[rev-vdW-DF2] atomic B on the Sc-terminated ScSi(010) surface, axes c < a < b, 1.7 B atoms/nm², most stable site: vibrational frequency of B in the fixed host (lowest of three modes) = 193 cm⁻¹, vibrational frequency of B in the fixed host (middle of three modes) = 225 cm⁻¹, vibrational frequency of B in the fixed host (highest of three modes) = 622 cm⁻¹
[r²SCAN] single B atom inserted into amorphous Ti35Si22N43, in one cell, at the most stable site, with nearby atoms N 1.46, Ti 2.08, Ti 2.37, Ti 2.47 Å away (remark: a most stable site has a host atom moved to another place, and a lower one may have been missed; a learned potential made the glass): vibrational frequency of B in the fixed host (lowest of three modes) = 416 cm⁻¹, vibrational frequency of B in the fixed host (middle of three modes) = 500 cm⁻¹, vibrational frequency of B in the fixed host (highest of three modes) = 903 cm⁻¹
[rev-vdW-DF2] subsurface interstitial B under the Al-terminated γ-TiAl(110) surface, indices of the four-atom cell, 1.5 B atoms/nm², most stable site 2.15 to 5 Å deep: vibrational frequency of B in the fixed host (lowest of three modes) = 625 cm⁻¹, vibrational frequency of B in the fixed host (middle of three modes) = 648 cm⁻¹, vibrational frequency of B in the fixed host (highest of three modes) = 650 cm⁻¹
[rev-vdW-DF2] B absorbed interstitially just beneath the RhAl(110) surface with Al/Rh termination, B coverage of 1.3 atoms/nm², most favorable site 2.15 to 4.3 Å beneath the surface: vibrational frequency of B in the fixed host (lowest of three modes) = 540 cm⁻¹, vibrational frequency of B in the fixed host (middle of three modes) = 558 cm⁻¹, vibrational frequency of B in the fixed host (highest of three modes) = 758 cm⁻¹